{"compound": "OH-terminated amorphous Al2O3 (7.2 OH nm⁻²)", "system": "reaction Mo(CO)6 → Mo(CO)5* + CO at a full inhibitor layer of benzenethiol (bound by PhSH + OH* → C6H5S* + H2O; 2.7 per nm²), less one molecule per cell,, lateral cell area 1.11 nm², under 10 Pa of gas", "method": "transition-state theory on optB88-vdW//r2SCAN+rVV10", "remark": "not checked against measurements; one patch of a glass that a learned potential made; the slab has a lower form; with estimated vibrations", "log k (base 10, k in s⁻¹) for the surface reaction from the adsorbed state at 250 °C": -1.8}
{"compound": "Ru(0001) (clean surface)", "system": "reaction SiMe2(tBu)(NMe2) → SiMe2(tBu)* + NMe2* (SiMe2(tBu)(NMe2) = (tert-butyl)(dimethylamino)dimethylsilane), lateral cell area 1.01 nm², under 10 Pa of gas", "method": "transition-state theory on rev-vdW-DF2//r2SCAN+rVV10", "remark": "this method missed its lab check on sticking probabilities; a lower path may exist; crowded by its periodic images; with estimated vibrations", "log k (base 10, k in s⁻¹) for the surface reaction from the adsorbed state at 250 °C": 1.2}
{"compound": "β-Si3N4(0001) with 6.0 OH/nm² and 6.0 NH/nm²", "system": "reaction N-H* + Mo(NMe2)4 → N-Mo(NMe2)3* + HNMe2 (Mo(NMe2)4 = tetrakis(dimethylamido)molybdenum), lateral cell area 1.50 nm², under 10 Pa of gas", "method": "transition-state theory on HSE06-D3(BJ)//r2SCAN+rVV10", "remark": "r2SCAN+rVV10 missed its lab check on sticking probabilities; a higher saddle may lie on the way; an unconfirmed saddle; its electronic state is in doubt; the slab has a lower form; with estimated vibrations", "log k (base 10, k in s⁻¹) for the surface reaction from the adsorbed state at 250 °C": -2.8}
{"compound": "Cu2O(100) with 5.6 bridging OH per nm² (a model of copper's native oxide)", "system": "reaction Ru(tmm)(CO)3 → Ru(tmm)(CO)2* + CO (Ru(tmm)(CO)3 = tricarbonyl(trimethylenemethane)ruthenium) at a full inhibitor layer of aniline (bound by aniline + OH* → C6H6N* + H2O; 4.2 per nm²), 1.43 nm² cell, gas at 10 Pa", "method": "transition-state theory on HSE06-D3(BJ)//r2SCAN+rVV10", "remark": "not checked against measurements; from a constrained structure, not a true saddle; with estimated vibrations", "log k (base 10, k in s⁻¹) for the surface reaction from the adsorbed state at 250 °C": -31.4}
{"compound": "OH-terminated amorphous SiO2 (4.1 OH nm⁻²)", "system": "reaction O-H* + HfCp(NMe2)3 → O-Hf(C5H5)(NMe2)2* + HNMe2 (HfCp(NMe2)3 = (cyclopentadienyl)tris(dimethylamido)hafnium) at a full inhibitor layer of butylphosphonic acid (bound by BuPO3H2 + OH* → PC4H10O3* + H2O; 3.4 per nm²), lateral cell area 1.45 nm², under 10 Pa of gas", "method": "transition-state theory on optB88-vdW//r2SCAN+rVV10", "remark": "not checked against measurements; from a constrained structure, not a true saddle; one patch of a glass that a learned potential made; the slab has a lower form; the true top may be higher; with estimated vibrations", "log k (base 10, k in s⁻¹) for the surface reaction from the adsorbed state at 250 °C": -13.3}
{"compound": "OH-terminated amorphous HfO2 (6.7 OH nm⁻²)", "system": "reaction O-H* + Hf(MeCp)2Me2 → O-Hf(MeCp)Me2* + MeCpH (Hf(MeCp)2Me2 = dimethylbis(methylcyclopentadienyl)hafnium) at a full inhibitor layer of butanethiol (bound by BuSH + OH* → C4H9S* + H2O; 3.3 per nm²), lateral cell area 1.19 nm², under 10 Pa of gas", "method": "transition-state theory on HSE06-D3(BJ)//r2SCAN+rVV10", "remark": "not checked against measurements; a higher saddle may lie on the way; a surface atom is drawn up, over an unknown barrier; an unconfirmed saddle; one patch of a glass that a learned potential made; with estimated vibrations", "log k (base 10, k in s⁻¹) for the surface reaction from the adsorbed state at 250 °C": -17.1}
{"compound": "OH-terminated amorphous Ta2O5 (4.7 OH nm⁻²)", "system": "reaction [C4H9S]* + Ru(tmm)(CO)3 → [C4H9S]Ru(tmm)(CO)2* + CO (Ru(tmm)(CO)3 = tricarbonyl(trimethylenemethane)ruthenium) at a full inhibitor layer of butanethiol (bound by BuSH + OH* → C4H9S* + H2O; 3.1 per nm²), lateral cell area 1.27 nm², under 10 Pa of gas", "method": "transition-state theory on rev-vdW-DF2//r2SCAN+rVV10", "remark": "not checked against measurements; an unconfirmed saddle; one patch of a glass that a learned potential made; the slab has a lower form; with estimated vibrations", "log k (base 10, k in s⁻¹) for the surface reaction from the adsorbed state at 250 °C": -6.0}
{"compound": "disordered RuO2/Ru(0001) with 3.8 OH nm⁻², a stand-in for ruthenium's native oxide", "system": "reaction pyridine → C5H4N* + H* (by C-H scission), lateral cell area 1.57 nm², under 10 Pa of gas", "method": "transition-state theory on optB88-vdW//r2SCAN+rVV10", "remark": "r2SCAN+rVV10 missed its lab check on sticking probabilities; includes a rearrangement of the surface; its electronic state is in doubt; one patch of a glass that a learned potential made; with estimated vibrations", "log k (base 10, k in s⁻¹) for the surface reaction from the adsorbed state at 250 °C": -1.2}
{"compound": "bare TiN(100)", "system": "reaction [C2H5O]* + Mo(PhEt)2 → [C2H5O]Mo(PhEt)* + PhEt (Mo(PhEt)2 = bis(ethylbenzene)molybdenum) at a full inhibitor layer of ethanol (bound by EtOH → C2H5O* + ½ H2; 6.7 per nm²), 1.78 nm² cell, gas at 10 Pa", "method": "transition-state theory on rev-vdW-DF2//r2SCAN+rVV10", "remark": "not checked against measurements; from a constrained structure, not a true saddle; its electronic state is in doubt; with estimated vibrations", "log k (base 10, k in s⁻¹) for the surface reaction from the adsorbed state at 250 °C": -21.5}
{"compound": "W(110) (clean surface)", "system": "reaction HfCl4 → HfCl3* + Cl* at a full inhibitor layer of iodoethane (bound by EtI → C2H4* + I* + ½ H2; 2.7 per nm²), less one molecule per cell,, lateral cell area 1.48 nm², under 10 Pa of gas", "method": "transition-state theory on optB88-vdW//r2SCAN+rVV10", "remark": "not checked against measurements; a lower path may exist; from a constrained structure, not a true saddle; the inhibitors move aside, over an unknown barrier; the reference layer relaxed to a lower form; the top may be a constrained point on the way into the layer; with estimated vibrations", "log k (base 10, k in s⁻¹) for the surface reaction from the adsorbed state at 250 °C": 2.9}
{"compound": "OH-terminated amorphous TiO2 (4.1 OH nm⁻²)", "system": "reaction [C5H7O2]* + Hf(NMe2)4 → NMe2* + [C5H7O2]Hf(NMe2)3* (Hf(NMe2)4 = tetrakis(dimethylamido)hafnium) at a full inhibitor layer of acetylacetone (enol) (bound by Hacac + OH* → C5H7O2* + H2O; 2.0 per nm²), less one molecule per cell,, lateral cell area 1.46 nm², under 10 Pa of gas", "method": "transition-state theory on HSE06-D3(BJ)//r2SCAN+rVV10", "remark": "not checked against measurements; from a constrained structure, not a true saddle; one patch of a glass that a learned potential made; with estimated vibrations", "log k (base 10, k in s⁻¹) for the surface reaction from the adsorbed state at 250 °C": -1.6}
{"compound": "hydroxylated monoclinic ZrO2(-111), with 4.5 bridging OH per nm²", "system": "reaction [C5H13O2Si]* + HfCl4 → Cl* + [C5H13O2Si]HfCl3* at a full inhibitor layer of trimethoxy(propyl)silane (bound by Si(nPr)(OMe)3 + H* → SiC5H13O2* + CH4O; 2.3 per nm²), 1.33 nm² cell, gas at 10 Pa", "method": "transition-state theory on ωB97M-V//r2SCAN+rVV10", "remark": "not checked against measurements; from a constrained structure, not a true saddle; the constraint may raise the top; with estimated vibrations", "log k (base 10, k in s⁻¹) for the surface reaction from the adsorbed state at 250 °C": 2.3}
{"compound": "bare Cu(111)", "system": "reaction SiMe(NMe2)3 → SiMe(NMe2)2* + NMe2* (SiMe(NMe2)3 = tris(dimethylamino)(methyl)silane), 0.88 nm² cell, gas at 10 Pa", "method": "transition-state theory on rev-vdW-DF2//r2SCAN+rVV10", "remark": "this method missed its lab check on sticking probabilities; crowded by its periodic images; with estimated vibrations", "log k (base 10, k in s⁻¹) for the surface reaction from the adsorbed state at 250 °C": 0.9}
{"compound": "AlN(0001) slab in which three of every four top aluminum atoms carry NH2 and the fourth carries NH3", "system": "reaction N-H* + Ru(C6H6)(chd) → N-Ru(C6H6)(chd·H)* (Ru(C6H6)(chd) = (benzene)(1,3-cyclohexadiene)ruthenium), lateral cell area 1.00 nm², under 10 Pa of gas", "method": "transition-state theory on ωB97M-V//r2SCAN+rVV10", "remark": "r2SCAN+rVV10 missed its lab check on sticking probabilities; a lower path may exist; the polar slab has an unscreened field", "log k (base 10, k in s⁻¹) for the surface reaction from the adsorbed state at 250 °C": -13.0}